First-principles data

PBE gives ScGaN2 in R-3m (using the ScAlN2 cell parameters) a computed energy gap of 0.83 eV. AM05 gives Cd4BeTe5 in R3m a computed energy gap of 0.96 eV. In the lab, HfO2 (amorphous) shows a band gap of 5.7 eV (electron energy loss spectroscopy). HSE06@PBE predicts that tetragonal HfO2 has a computed energy gap of 6.46 eV. In experiments on unstrained C (diamond, Fd-3m), the band gap is 5.4 eV (0 K). GFN1-xTB (tight binding) gives C in Fd-3m (-1% equibiaxial strain in (001)) a computed energy gap of 5.93 eV.